Simulation summary

Q: What does PET-OMAD-S (machine-learned potential) give for Au₄Pd₃Sc₂ [C2/m]?
A: The compression modulus is 154 GPa.

Task: estimate the r2SCAN+SOC result for ScLaP [I4/mmm] (remark: doubtful: it includes the strain energy of another functional's geometry).
Answer: formation energy -1.19 eV atom⁻¹

Task: estimate the HSE06 result for the (101) surface plane of Nb₃Si₂ [P4/mbm] (10.8 Å slab).
Answer: density of states N(E) averaged over approximately EF ± 0.2 eV 0.391 states/eV per atom

Q: What does PBEsol+D3(BJ) give for a neutral Cs vacancy (next to 3 Br and 3 Cl) in Cs3ClBr2 [P-3m1] (24-atom cell, from the pure elements) (remark: doubtful: it includes the strain energy of another functional's geometry)?
A: The E_form is 5.25 eV.

Task: estimate the HSE06 result for Al on the Sn site in SnZnAsSb [I2₁2₁2₁] (site fraction 1/8).
Answer: calculated width of the largest electronic gap close to EF 0.342 eV and calculated highest occupied to lowest unoccupied eigenvalue gap 0.000 eV

Q: What does PBEsol give for AlZn₃ [P4/mmm] (remark: without LO-TO splitting)?
A: The top zone-centre optical mode is 234 cm⁻¹.

Q: What does r2SCAN give for C on the N site (3-fold site) in BaN₃Cl [P2₁/m] (site fraction 1/18)?
A: The net magnetic moment of the simulation cell (spin only) is 1 Bohr magnetons and the maximum local spin moment is 0.288 Bohr magnetons.

Task: estimate the r2SCAN result for Sc₃Li₅ [Cmmm].
Answer: density of states N(E) averaged over approximately EF ± 0.4 eV 1.127 states/eV per atom, G_VRH 13.67 GPa, isotropic Young's modulus in the Voigt–Reuss–Hill (VRH) scheme 35.31 GPa, isotropic Poisson ratio (VRH) 0.291, polycrystalline longitudinal sound velocity 5.324 km s⁻¹ and polycrystalline shear wave velocity 2.890 km s⁻¹

Q: What does HSE06 give for the (101) surface plane of SnCaS₂ [P4/nmm] (7.6 Å slab)?
A: The avg. NN distance rNN is 2.595 Å, the height difference between the highest and lowest nuclei in the film is 7.507 Å and the minimum distance between any two atoms is 2.562 Å.

Task: estimate the HSE06 result for Ag₂PdF₅ [C2/c].
Answer: calculated band-gap energy 0.00 eV

Q: What does HSE06 give for the (010) surface plane of Fe₅As [Cmmm] (11.8 Å slab)?
A: The density of states N(E) averaged over approximately EF ± 0.2 eV is 0.358 states/eV per atom, the electron spin polarization in an energy window around EF is -15.78 % and the maximum local spin moment is 3.208 Bohr magnetons.

Q: What does PBEsol+SOC give for Mn on the Ir site in NiAs-type SnIr [P6₃/mmc] (16.7% Mn doping)?
A: The density of states N(E) averaged over approximately EF ± 0.4 eV is 0.560 states/eV per atom, the net magnetic moment of the simulation cell (spin only) is 3.555 Bohr magnetons, the maximum local spin moment is 3.443 Bohr magnetons and the highest atom-resolved orbital moment mL in absolute value is 0.029 Bohr magnetons.

Q: What does PET-OMat-S (machine-learned potential) give for CaRhCoP2 [I-4m2] (remark: without LO-TO splitting)?
A: The top zone-centre optical mode is 350 cm⁻¹.

Q: What does PBEsol give for Se on the S site (next to 1 Cd and 3 Hg) in Hg₆CdMgS₈ [P4̄2m] (site fraction 1/16)?
A: The energy of substitution is 0.07 eV.

Task: estimate the MS1 result for Ge substituting for Mo in 3R-MoS2 [R3m] (1 in 16) (remark: doubtful: it includes the strain energy of another functional's geometry).
Answer: energy of substitution 5.12 eV

Task: estimate the r2SCAN result for IrCs₂ClBr₅ [I4mm].
Answer: density of states N(E) averaged over approximately EF ± 0.4 eV 0.575 states/eV per atom, electron spin polarization in an energy window around EF -53.85 % and maximum local spin moment 0.608 Bohr magnetons